Simulation summary

r2SCAN+rVV10 gives a free-standing (-111) film of 6 cation layers cut from monoclinic (P21/c) ZrO2 (bare, doped with 1 Nb for Zr and 1 N for O per 44 Å² cell, dopants in the middle layers) (remark: not checked against measurements) an average effective coordination number of Nb of 5.9, an average length of the bonds formed by niobium of 2.049 Å, an average Bader effective charge of Nb of 2.76 e, an average number of cations bonded to N of 4, an average length of the bonds formed by nitrogen of 2.170 Å and an average Bader effective charge of N of -1.58 e.